Simulation summary

r2SCAN meta-GGA predicts that YHfNi2As2 (space group P63/mmc) has a stiffness coefficient c11 of 263 GPa, a stiffness coefficient c12 of 132 GPa, a stiffness coefficient c13 of 68.7 GPa, a stiffness coefficient c33 of 201 GPa and a stiffness coefficient c44 of 80.1 GPa.
r2SCAN meta-GGA predicts that FePd2 (space group Immm) has a stiffness coefficient c44 of 101 GPa, a stiffness coefficient c55 of 53.6 GPa and a stiffness coefficient c66 of 102 GPa.
r2SCAN meta-GGA gives rhombohedral magnesium palladium silicide (Mg2Pd3Si2) (space group R3m) a stiffness coefficient c11 of 184 GPa, a stiffness coefficient c12 of 109 GPa, a stiffness coefficient c13 of 81.7 GPa, a stiffness coefficient c33 of 183 GPa, a stiffness coefficient c44 of 43.2 GPa and a stiffness coefficient c14 of -5.4 GPa.
r2SCAN meta-GGA predicts that YAgSnS4 (space group Imma) has a stiffness coefficient c11 of 99.7 GPa, a stiffness coefficient c12 of 36.1 GPa, a stiffness coefficient c13 of 53.9 GPa, a stiffness coefficient c22 of 97.8 GPa, a stiffness coefficient c23 of 54.6 GPa and a stiffness coefficient c33 of 80.7 GPa.
r2SCAN meta-GGA gives SrNiIrCu (space group R3m) a stiffness coefficient c11 of 235 GPa, a stiffness coefficient c12 of 98.5 GPa, a stiffness coefficient c13 of 24.4 GPa, a stiffness coefficient c33 of 128 GPa, a stiffness coefficient c44 of 14.1 GPa and a stiffness coefficient c14 of 7.9 GPa.
r2SCAN meta-GGA gives orthorhombic intermetallic TaVIrPt (space group Pmmm) a stiffness coefficient c11 of 363 GPa, a stiffness coefficient c12 of 189 GPa, a stiffness coefficient c13 of 220 GPa, a stiffness coefficient c22 of 485 GPa, a stiffness coefficient c23 of 166 GPa and a stiffness coefficient c33 of 350 GPa.
r2SCAN meta-GGA predicts that Re3Fe2 (space group P4132) has a stiffness coefficient c11 of 375 GPa, a stiffness coefficient c12 of 245 GPa and a stiffness coefficient c44 of 69.1 GPa.
r2SCAN meta-GGA predicts that CaAs2 (space group P21/m) has a stiffness coefficient c46 of 1.3 GPa.
r2SCAN+U gives orthorhombic MnGdGe2O7 (space group Cmme) a stiffness coefficient c11 of 188 GPa, a stiffness coefficient c12 of 99.5 GPa, a stiffness coefficient c13 of 101 GPa, a stiffness coefficient c22 of 269 GPa, a stiffness coefficient c23 of 130 GPa and a stiffness coefficient c33 of 266 GPa.
r2SCAN+U+rVV10 gives CdCl2-type NiO2 (remark: elastically unstable) a stiffness coefficient c11 of 359 GPa, a stiffness coefficient c12 of 82.0 GPa, a stiffness coefficient c13 of 9.5 GPa, a stiffness coefficient c33 of 38.0 GPa, a stiffness coefficient c44 of -6.5 GPa and a stiffness coefficient c14 of 1.0 GPa.
r2SCAN meta-GGA gives cubic manganese silicide (Mn11Si5) (space group Pm-3m) a stiffness coefficient c11 of 289 GPa, a stiffness coefficient c12 of 176 GPa and a stiffness coefficient c44 of 147 GPa.
r2SCAN+rVV10 gives tetragonal lanthanum bismuth oxide (La9Bi5O5) (space group P4/n) a stiffness coefficient c16 of -16.7 GPa.
r2SCAN meta-GGA gives orthorhombic intermetallic Mg3Ir4Sn (space group Pmmm) a stiffness coefficient c44 of 71.3 GPa, a stiffness coefficient c55 of 116 GPa and a stiffness coefficient c66 of 112 GPa.
r2SCAN meta-GGA predicts that tetragonal Al2Cu2PtPdZr2 (space group P-4m2) has a stiffness coefficient c11 of 208 GPa, a stiffness coefficient c12 of 124 GPa, a stiffness coefficient c13 of 144 GPa, a stiffness coefficient c33 of 186 GPa, a stiffness coefficient c44 of 44.2 GPa and a stiffness coefficient c66 of 21.6 GPa.
r2SCAN+rVV10 gives orthorhombic barium gold hafnium selenide (Ba2AuHfSe5) (space group Cmc21) a stiffness coefficient c11 of 97.0 GPa, a stiffness coefficient c12 of 29.5 GPa, a stiffness coefficient c13 of 36.0 GPa, a stiffness coefficient c22 of 43.2 GPa, a stiffness coefficient c23 of 37.5 GPa and a stiffness coefficient c33 of 64.9 GPa.
r2SCAN meta-GGA predicts that tetragonal intermetallic Fe2NiRh5 (space group I4/mmm) has a stiffness coefficient c11 of 400 GPa, a stiffness coefficient c12 of 101 GPa, a stiffness coefficient c13 of 187 GPa, a stiffness coefficient c33 of 301 GPa, a stiffness coefficient c44 of 155 GPa and a stiffness coefficient c66 of 68.6 GPa.
r2SCAN meta-GGA predicts that CsKC2 (space group Pnma) has a stiffness coefficient c44 of 6.2 GPa, a stiffness coefficient c55 of 8.1 GPa and a stiffness coefficient c66 of 6.6 GPa.
r2SCAN meta-GGA gives tetragonal Bi2ErO4Cl (space group P4/mmm) a stiffness coefficient c11 of 185 GPa, a stiffness coefficient c12 of 101 GPa, a stiffness coefficient c13 of 32.2 GPa, a stiffness coefficient c33 of 92.0 GPa, a stiffness coefficient c44 of 24.8 GPa and a stiffness coefficient c66 of 95.9 GPa.
r2SCAN meta-GGA predicts that laurionite-type PbOHI has a stiffness coefficient c11 of 35.3 GPa, a stiffness coefficient c12 of 16.9 GPa, a stiffness coefficient c13 of 16.6 GPa, a stiffness coefficient c22 of 52.9 GPa, a stiffness coefficient c23 of 15.8 GPa and a stiffness coefficient c33 of 39.4 GPa.
r2SCAN+U predicts that triclinic scandium vanadium oxide (Sc7V9O24) (space group P1) has a stiffness coefficient c45 of 7.4 GPa, a stiffness coefficient c46 of -1.5 GPa and a stiffness coefficient c56 of 2.1 GPa.
r2SCAN+U predicts that tetragonal TiFeSbO6 (space group P42nm) has a stiffness coefficient c11 of 274 GPa, a stiffness coefficient c12 of 179 GPa, a stiffness coefficient c13 of 154 GPa, a stiffness coefficient c33 of 444 GPa, a stiffness coefficient c44 of 111 GPa and a stiffness coefficient c66 of 211 GPa.
r2SCAN meta-GGA gives monoclinic Zn2Ge3O8 (space group C2/m) a stiffness coefficient c44 of 92.0 GPa, a stiffness coefficient c55 of 67.4 GPa, a stiffness coefficient c66 of 11.1 GPa, a stiffness coefficient c15 of 20.3 GPa, a stiffness coefficient c25 of -10.0 GPa and a stiffness coefficient c35 of -52.5 GPa.
r2SCAN meta-GGA gives tetragonal Ca4GeS5 (space group I4) a stiffness coefficient c16 of -12.0 GPa.
r2SCAN+U predicts that monoclinic cesium iron oxide (Cs8Fe2O7) (space group P21/c) has a stiffness coefficient c11 of 41.4 GPa, a stiffness coefficient c12 of 19.8 GPa, a stiffness coefficient c13 of 26.7 GPa, a stiffness coefficient c22 of 56.1 GPa, a stiffness coefficient c23 of 24.1 GPa and a stiffness coefficient c33 of 51.0 GPa.
r2SCAN meta-GGA gives monoclinic Zr6C3N2 (space group C2/m) a stiffness coefficient c44 of 143 GPa, a stiffness coefficient c55 of 148 GPa, a stiffness coefficient c66 of 142 GPa, a stiffness coefficient c15 of -3.8 GPa, a stiffness coefficient c25 of 6.5 GPa and a stiffness coefficient c35 of -1.0 GPa.
r2SCAN meta-GGA predicts that monoclinic barium bismuth gallium oxide (BaBiGaO4) (space group P21/m) has a stiffness coefficient c44 of 12.8 GPa, a stiffness coefficient c55 of 18.0 GPa, a stiffness coefficient c66 of 20.5 GPa, a stiffness coefficient c15 of -2.4 GPa, a stiffness coefficient c25 of 1.3 GPa and a stiffness coefficient c35 of 4.3 GPa.
r2SCAN meta-GGA predicts that Y2Pt8B (space group Amm2) has a stiffness coefficient c11 of 321 GPa, a stiffness coefficient c12 of 159 GPa, a stiffness coefficient c13 of 130 GPa, a stiffness coefficient c22 of 230 GPa, a stiffness coefficient c23 of 150 GPa and a stiffness coefficient c33 of 243 GPa.
r2SCAN meta-GGA predicts that CaPd2Sn (space group P63/mmc) has a stiffness coefficient c11 of 149 GPa, a stiffness coefficient c12 of 70.9 GPa, a stiffness coefficient c13 of 33.7 GPa, a stiffness coefficient c33 of 73.3 GPa and a stiffness coefficient c44 of 28.5 GPa.
r2SCAN meta-GGA predicts that double perovskite RuLuSr2O6 has a stiffness coefficient c44 of 74.9 GPa, a stiffness coefficient c55 of 69.8 GPa, a stiffness coefficient c66 of 96.9 GPa, a stiffness coefficient c15 of -3.2 GPa, a stiffness coefficient c25 of 0.7 GPa and a stiffness coefficient c35 of 0.8 GPa.
r2SCAN meta-GGA predicts that monoclinic Ca3C3S (space group Cm) has a stiffness coefficient c11 of 145 GPa, a stiffness coefficient c12 of 31.3 GPa, a stiffness coefficient c13 of 42.0 GPa, a stiffness coefficient c22 of 147 GPa, a stiffness coefficient c23 of 30.8 GPa and a stiffness coefficient c33 of 67.2 GPa.
r2SCAN meta-GGA predicts that olivine-type Mg2SiS4 (space group Pnma) has a stiffness coefficient c44 of 33.0 GPa, a stiffness coefficient c55 of 30.6 GPa and a stiffness coefficient c66 of 30.5 GPa.
r2SCAN+rVV10 gives La3As2P (space group Immm) a stiffness coefficient c44 of 33.8 GPa, a stiffness coefficient c55 of 71.9 GPa and a stiffness coefficient c66 of 33.9 GPa.